Calculations on an interstitial nitrogen atom (N_i) in diamond (carbon) (charge 0, spin 1/2, about C2v symmetry, nucleus: C with 4 C at 1.50 to 1.55 Å, 3.54 Å from the atom with the most spin, mean of 4 alike) with hybrid DFT (HSE06) yield a ¹³C hyperfine tensor eigenvalue with the smallest absolute value of 8.35 MHz, a middle principal component of the carbon-13 HFC tensor (ordered by magnitude) of 8.48 MHz, a principal ¹³C hyperfine coupling constant of largest magnitude of 12.0 MHz and a core contribution to A_iso(¹³C) of -0.73 MHz.

With hybrid DFT (HSE06), we obtain for Ni on Si's site in 4H-SiC in P63mc (4H polytype, charge 0, spin 1, on the hexagonal site of Si, about Cs symmetry, nucleus: C with 3 Si at 1.86 Å and 1 Ni at 1.95 Å, 1.95 Å from the atom with the most spin) a ¹³C hyperfine tensor eigenvalue with the smallest absolute value of 16.5 MHz, a middle principal component of the carbon-13 HFC tensor (ordered by magnitude) of 20.1 MHz, a principal ¹³C hyperfine coupling constant of largest magnitude of 51.4 MHz and a core contribution to A_iso(¹³C) of -12.5 MHz.